Simulation summary

compound  symmetry  theory  remark  result  experiment
MgAlO(PO4)  P21/c  r2SCAN  -  maximum phonon frequency 1220 cm⁻¹; highest zone-center longitudinal optical phonon frequency 1220 cm⁻¹; mean phonon frequency 515 cm⁻¹; first-moment Debye temperature 989 K; widest gap in the phonon density of states 102 cm⁻¹; zero-point energy 95.8 meV per atom  -
α-Cr₂O₄Sr  -  r2SCAN+U  -  maximum phonon frequency 669 cm⁻¹; highest zone-center longitudinal optical phonon frequency 668 cm⁻¹; mean phonon frequency 375 cm⁻¹; first-moment Debye temperature 719 K; widest gap in the phonon density of states 21 cm⁻¹; zero-point energy 69.7 meV per atom  -
InGa3Sb4  P-43m  r2SCAN+rVV10  may be too low, without LO-TO splitting  maximum phonon frequency 221 cm⁻¹  -
InTaO4  C2/m  r2SCAN  -  maximum phonon frequency 996 cm⁻¹; highest zone-center longitudinal optical phonon frequency 996 cm⁻¹; mean phonon frequency 360 cm⁻¹; first-moment Debye temperature 690 K; widest gap in the phonon density of states 39 cm⁻¹; zero-point energy 66.9 meV per atom  -
K3Cu3As2  R-3m  r2SCAN  -  maximum phonon frequency 298 cm⁻¹; highest zone-center longitudinal optical phonon frequency 298 cm⁻¹; mean phonon frequency 125 cm⁻¹; first-moment Debye temperature 239 K; widest gap in the phonon density of states 36 cm⁻¹; zero-point energy 23.2 meV per atom  -
B₁₂BrCs₃H₁₂  R3̄m, no. 166  r2SCAN  -  maximum phonon frequency 2597 cm⁻¹; mean phonon frequency 905 cm⁻¹; first-moment Debye temperature 1736 K; widest gap in the phonon density of states 1436 cm⁻¹; zero-point energy 168.3 meV per atom; mass-specific isochoric heat capacity at 298 K 0.478 J/(g K)  -
BaO₆TeZr  P3̄1c, no. 163  r2SCAN  -  maximum phonon frequency 706 cm⁻¹; highest zone-center longitudinal optical phonon frequency 706 cm⁻¹; mean phonon frequency 355 cm⁻¹; first-moment Debye temperature 681 K; widest gap in the phonon density of states 69 cm⁻¹; zero-point energy 66.0 meV per atom  -
P₆Sr₃UY₂  C2/m, no. 12  r2SCAN+rVV10  -  maximum phonon frequency 316 cm⁻¹; highest zone-center longitudinal optical phonon frequency 315 cm⁻¹; mean phonon frequency 185 cm⁻¹; first-moment Debye temperature 355 K; widest gap in the phonon density of states 41 cm⁻¹; zero-point energy 34.4 meV per atom  -
P2O5  Fdd2  r2SCAN  -  maximum phonon frequency 1410 cm⁻¹; highest zone-center longitudinal optical phonon frequency 1410 cm⁻¹; mean phonon frequency 569 cm⁻¹; first-moment Debye temperature 1092 K; widest gap in the phonon density of states 176 cm⁻¹; zero-point energy 105.8 meV per atom  P2O5 (amorphous): Debye temperature 307 K (from elastic constants)
LiNa₃O₅W  P1̄, no. 2  r2SCAN  -  maximum phonon frequency 839 cm⁻¹; highest zone-center longitudinal optical phonon frequency 838 cm⁻¹; mean phonon frequency 343 cm⁻¹; first-moment Debye temperature 657 K; widest gap in the phonon density of states 21 cm⁻¹; zero-point energy 63.7 meV per atom  -
AlCa₂F₉Pb  P1̄, no. 2  r2SCAN+rVV10  -  maximum phonon frequency 668 cm⁻¹; highest zone-center longitudinal optical phonon frequency 668 cm⁻¹; mean phonon frequency 284 cm⁻¹; first-moment Debye temperature 545 K; widest gap in the phonon density of states 68 cm⁻¹; zero-point energy 52.8 meV per atom  -
La₂O₁₀Ti₃V  C222, no. 21  r2SCAN+U  has imaginary modes; may be too low, without LO-TO splitting  maximum phonon frequency 710 cm⁻¹  -
Nd3SbO7  Cmcm  r2SCAN  -  maximum phonon frequency 733 cm⁻¹; mean phonon frequency 320 cm⁻¹; first-moment Debye temperature 615 K; widest gap in the phonon density of states 12 cm⁻¹; zero-point energy 59.6 meV per atom; mass-specific isochoric heat capacity at 298 K 0.329 J/(g K)  -
INaNiO₆  P312, no. 149  r2SCAN  -  maximum phonon frequency 729 cm⁻¹; highest zone-center longitudinal optical phonon frequency 729 cm⁻¹; mean phonon frequency 411 cm⁻¹; first-moment Debye temperature 788 K; widest gap in the phonon density of states 106 cm⁻¹; zero-point energy 76.3 meV per atom  -
BaSb2  P21/m  r2SCAN+rVV10  may be too low, without LO-TO splitting  maximum phonon frequency 170 cm⁻¹  -
double perovskite CoLa₂O₆Pt  -  r2SCAN+U  -  maximum phonon frequency 640 cm⁻¹; highest zone-center longitudinal optical phonon frequency 621 cm⁻¹; mean phonon frequency 305 cm⁻¹; first-moment Debye temperature 586 K; widest gap in the phonon density of states 33 cm⁻¹; zero-point energy 56.8 meV per atom  -
B₆Ge₂O₁₆Sr₃  P1̄, no. 2  r2SCAN  -  maximum phonon frequency 1444 cm⁻¹; highest zone-center longitudinal optical phonon frequency 1432 cm⁻¹; mean phonon frequency 545 cm⁻¹; first-moment Debye temperature 1045 K; widest gap in the phonon density of states 121 cm⁻¹; zero-point energy 101.3 meV per atom  -
Bi₂ClO₄Yb  P4/mmm, no. 123  r2SCAN  -  maximum phonon frequency 599 cm⁻¹; mean phonon frequency 260 cm⁻¹; first-moment Debye temperature 499 K; widest gap in the phonon density of states 0 cm⁻¹; zero-point energy 48.4 meV per atom; mass-specific isochoric heat capacity at 298 K 0.246 J/(g K)  -
Cu₃F₈Zn  P1, no. 1  r2SCAN  -  maximum phonon frequency 641 cm⁻¹; highest zone-center longitudinal optical phonon frequency 641 cm⁻¹; mean phonon frequency 259 cm⁻¹; first-moment Debye temperature 496 K; widest gap in the phonon density of states 9 cm⁻¹; zero-point energy 48.1 meV per atom  -
Cu3AsSe2S2  Fmm2  r2SCAN  may be too low, without LO-TO splitting  maximum phonon frequency 320 cm⁻¹  -
SeZr  Pnma, no. 62  r2SCAN  -  maximum phonon frequency 238 cm⁻¹; mean phonon frequency 167 cm⁻¹; first-moment Debye temperature 320 K; widest gap in the phonon density of states 0 cm⁻¹; zero-point energy 31.1 meV per atom; mass-specific isochoric heat capacity at 298 K 0.277 J/(g K)  -
Cs₈Ga₅H₁₅  Fd3̄, no. 203  r2SCAN  has imaginary modes  maximum phonon frequency 1677 cm⁻¹  -
NH₄Gd(C₂O₄)₂·H₂O  P2/c, no. 13  r2SCAN+rVV10  -  maximum phonon frequency 3565 cm⁻¹; highest zone-center longitudinal optical phonon frequency 3565 cm⁻¹; mean phonon frequency 921 cm⁻¹; first-moment Debye temperature 1767 K; widest gap in the phonon density of states 1422 cm⁻¹; zero-point energy 171.3 meV per atom  -
chalcopyrite MgP₂Si  -  r2SCAN  -  maximum phonon frequency 521 cm⁻¹; highest zone-center longitudinal optical phonon frequency 521 cm⁻¹; mean phonon frequency 296 cm⁻¹; first-moment Debye temperature 568 K; widest gap in the phonon density of states 50 cm⁻¹; zero-point energy 55.1 meV per atom  -